Computed values

At the PBEsol level, monoclinic Sr<sub>2</sub>AgSn intermetallic (#11) shows an energy of formation of -0.49 eV/atom.
According to HSE06, orthorhombic ordered Sn<sub>0.75</sub>Ge<sub>0.25</sub>O<sub>2</sub> (#71) has a lattice constant a of 6.224 Å, a lattice constant b of 6.607 Å, a lattice constant c of 6.625 Å, a density of 6.787 g/cm³, a mean distance to the nearest neighbour of 1.960 Å and a shortest distance from O to its first shell of neighbours of 1.906 Å.
At the MS-B86bl level, rhombohedral niobium chromium germanide Nb<sub>3</sub>Cr<sub>3</sub>Ge<sub>2</sub> (#155) shows a volume of 14.4 Å³/atom.
At the r²SCAN+D3(BJ) level, monoclinic C<sub>16</sub>H<sub>28</sub>CuN<sub>2</sub>O<sub>2</sub> (#15) (under biaxial strain of -0.75% in the (100) plane) (remark: doubtful) shows a hole mass (harmonic mean over directions) of 5.727 m_e.
At the r²SCAN level, tetragonal ordered Ga<sub>0.8</sub>Al<sub>0.2</sub>P (#119) (at a pressure of 6 GPa) shows a volume of 19.1 Å³/atom.
At the HSE06 level, orthorhombic Zr<sub>2</sub>Ag<sub>2</sub>Mg<sub>3</sub>Sn intermetallic (#69) shows a volume of 20.5 Å³/atom.
At the r²SCAN level, hexagonal vanadium gallium oxide VGaO<sub>3</sub> (#194) (remark: doubtful: the run may have ended in a false, metastable or unconverged electronic or spin state) shows a reflectance at 589 nm of 12.91 %, a refractive index at 589 nm of 2.119, an extinction coefficient at 589 nm of 0.065, a refractive index at 193 nm of 2.265 and an extinction coefficient at 193 nm of 1.087.
At the r²SCAN level, Sr2TiBiSe6 (R-3) shows a lattice constant a of 7.580 Å, a lattice constant c of 17.08 Å, a density of 5.311 g/cm³ and a mean distance to the nearest neighbour of 2.694 Å.